Calculated properties

[optB88-vdW//r2SCAN+rVV10] a-SiO2 (4.1 OH/nm²), reaction O-[C3H9Si]* + Ru(EtCp)(dmpd) → O-Ru(EtCp)* + [C3H9Si]dmpd (Ru(EtCp)(dmpd) = (2,4-dimethylpentadienyl)(ethylcyclopentadienyl)ruthenium) at a full inhibitor layer of (dimethylamino)trimethylsilane (bound by SiMe3(NMe2) + H* → SiC3H9* + C2H7N; 2.8 per nm²), less one molecule per cell,, slab cell with a surface area of 1.45 nm² (remark: not checked against measurements; a higher saddle may lie on the way; from a constrained structure, not a true saddle; one patch of a glass that a learned potential made; the slab has a lower form): transition-state energy (relative to the separated reactants) = 1.84 eV, activation barrier (from the adsorbed state) = 2.88 eV